{"compound": "adsorbate-free cubic-phase TaN(100) with structural distortion", "system": "surface Ta atom (bonded to H and 5 N; 0.7 Å below the adsorbate-free surface's top heavy atom; one of 2 alike) beside intact adsorbed B2H6, surface coverage 0.65 nm⁻²", "method": "r2SCAN+rVV10", "remark": "the thin slab distorts; the surface is metastable, as it has a lower form; at best metastable, as a reacted form is lower", "tantalum–hydrogen bond length [Å]": 2.15, "smallest bonded Ta–N distance [Å]": 2.18, "Ta-N bond length (max) [Å]": 2.31}